SmMnSi [P4/nmm], (100) face, 5.9 Å film / PBEsol+DMFT (remark: 4f levels left out) / calculated band gap 0.0 eV
Ti2N [P-3m1], neutral Ti_i, 27-atom cell / HSE06 / density of states within about 0.4 eV of the Fermi level 0.484 states/eV per atom
YVO4 [I41/amd] / PBE0 / calculated widest gap near the Fermi level 5.354 eV / calculated gap between filled and empty levels 5.354 eV; vs experiment: band gap = 3.8 eV
ordered Sn0.125Ge0.875 [C2/m] / HSE06 / density of states within about 0.4 eV of the Fermi level 0.022 states/eV per atom
cubic BaF2, neutral He_i, 24-atom cell, Ba-rich / PBEsol / formation energy 0.2 eV
Ti8PbO9 [R3m], close pair / HISS (remark: doubtful: it includes the strain energy of another functional's geometry) / interaction energy of the pair (negative for attraction) -0.043 eV
In4Sn4BiSb3 [P-43m] / PET-OMat-S (machine-learned potential) / bulk modulus 33 GPa
Li2O [Pnma], (001) surface, 11.7 Å film / PBEsol / electron affinity 1.1 eV
MgPd8 [I4/mmm] / EAM (force field) (remark: without LO-TO splitting) / highest zone-center phonon 342 cm⁻¹
Ca2RhPdN [P4/mmm] / PBEsol / density of states within about 0.4 eV of the Fermi level 0.446 states/eV per atom
La5FeAg2 [Pbam], (010) face, 12.2 Å film / HSE06 / density of states within about 0.2 eV of the Fermi level 0.730 states/eV per atom
Ti5Cu [Cmmm], (100) face, 8.0 Å film / HSE12 (remark: doubtful: it includes the strain energy of another functional's geometry) / surface energy 1.9 J/m²